First-principles data

hydroxylated monoclinic HfO2(-111), with 2.3 terminal OH and 2.3 bridging OH per nm², surface Hf atom (bonded to 6 O and H, and to C of the adsorbate; 1.8 Å below the adsorbate-free surface's top heavy atom) beside intact adsorbed AlHMe2, coverage 0.76 per nm² | r2SCAN on r2SCAN+rVV10 geometries (remark: a bond of the surface opens) | ground-state Bader charge of Hf 2.63 e | Bader charge of Hf with the core hole (hole charge included) 2.76 e